DFT results

| compound | symmetry | system | method | result | experiment |
|---|---|---|---|---|---|
| Zr6PS9Te2 | - | 2D sheet, close dopant pair | r2SCAN | computed widest DOS gap near the Fermi level E_F 1.013 eV; computed gap between the highest occupied and lowest unoccupied levels 1.013 eV | - |
| monoclinic Cd3ZnSe4 | Pm, No. 6 | substitutional Au on the Cd site (Au_Cd) (site 1 of 3), 1 out of 12 | HSE06 | computed widest DOS gap near the Fermi level E_F 1.187 eV; computed gap between the highest occupied and lowest unoccupied levels 0.000 eV | - |
| trigonal Mg2Cd2S3Se | P3m1, No. 156 | substitutional Hg on the Cd site (Hg_Cd) (next to 1 S and 3 Se), 1 out of 8 | HISS | computed widest DOS gap near the Fermi level E_F 2.514 eV; computed gap between the highest occupied and lowest unoccupied levels 2.514 eV | - |
| tetragonal NaSe2 | I-42d, No. 122 | substitutional Bi on the Se site (Bi_Se) (4-fold site), 1 out of 32 | HSE06 | computed widest DOS gap near the Fermi level E_F 1.215 eV; computed gap between the highest occupied and lowest unoccupied levels 0.000 eV | - |
| orthorhombic Sr2CaMoN4 | Pmn21, No. 31 | - | DD-PBE0 | computed widest DOS gap near the Fermi level E_F 3.538 eV; computed gap between the highest occupied and lowest unoccupied levels 3.538 eV | - |
| hexagonal Gd2O3 | P-3m1 | Ru substituting for Gd, 1 in 12 | r²SCAN+SOC | computed widest DOS gap near the Fermi level E_F 1.525 eV; computed gap between the highest occupied and lowest unoccupied levels 0.054 eV | undoped Gd2O3 (bixbyite, Ia-3): band gap = 5.3 eV |
| trigonal Zr3Si5C8 | P3m1, No. 156 | substitutional As on the C site (As_C) (site 5 of 8), 1 out of 24 | HSE06 | computed widest DOS gap near the Fermi level E_F 1.068 eV; computed gap between the highest occupied and lowest unoccupied levels 0.000 eV; net spin magnetic moment per cell 1 μ_B; maximum spin magnetic moment on a single atom 0.218 μ_B | - |
| tetragonal In3P2As | P-4m2, No. 115 | substitutional Ga on the In site (Ga_In) (site 2 of 3), 1 out of 24 | PBEsol | computed widest DOS gap near the Fermi level E_F 0.225 eV; computed gap between the highest occupied and lowest unoccupied levels 0.225 eV | - |